AgMnF4 (#14); PBE; magnetic moment per atom: 0.67 μ_B/atom
Cs2NiSe2 (#2); r²SCAN+rVV10; ρ_calc: 4.81 g/cm3; E_coh: 3.34 eV atom⁻¹